Simulation summary

When PtCuZn6 in R-3m is calculated with DFT (r2SCAN), the real part of the dielectric function at 633 nm is -8.3 and the imaginary dielectric function ε2(633 nm) is 19.
We ran DFT (r2SCAN) on Sr2CaMg9 in R-3m and found that its real part of the dielectric function at 633 nm is -13 and its imaginary dielectric function ε2(633 nm) is 11.
We ran DFT (r2SCAN) on BaAuIn5 in P4/mmm and found that its real part of the dielectric function at 633 nm is -17 and its imaginary dielectric function ε2(633 nm) is 19.
When Y4SiSbTe2 in P2/m is calculated with r²SCAN+rVV10, the real part of the dielectric function at 633 nm is 8.0 and the imaginary dielectric function ε2(633 nm) is 11.
When Ca3Pd2Cu7 in R-3m is calculated with DFT (r2SCAN), the real part of the dielectric function at 633 nm is -6.8 and the imaginary dielectric function ε2(633 nm) is 11.
We ran DFT (r2SCAN) on Ca2NiIr3Ga4 in P-4m2 and found that its real part of the dielectric function at 633 nm is -8.6 and its imaginary dielectric function ε2(633 nm) is 23.
We ran DFT (r2SCAN) on Nb2InB in P63/mmc and found that its real part of the dielectric function at 633 nm is 8.2 and its imaginary dielectric function ε2(633 nm) is 17.
When La4SnSbSe2 in P2/m is calculated with r²SCAN+rVV10, the real part of the dielectric function at 633 nm is 6.4 and the imaginary dielectric function ε2(633 nm) is 7.9.
When La5BiSb4 in Immm is calculated with r²SCAN+rVV10, the real part of the dielectric function at 633 nm is 9.3 and the imaginary dielectric function ε2(633 nm) is 9.2.
We ran DFT (r2SCAN) on yttrium dialuminide in P6_3/mmc and found that its real part of the dielectric function at 633 nm is 5.1 and its imaginary dielectric function ε2(633 nm) is 28.
We ran DFT (r2SCAN) on SrCa2LaS4 in P2/m and found that its real part of the dielectric function at 633 nm is 2.0 and its imaginary dielectric function ε2(633 nm) is 1.0.
When Pd5Ge in C2/m is calculated with DFT (r2SCAN), the real part of the dielectric function at 633 nm is -7.0 and the imaginary dielectric function ε2(633 nm) is 17.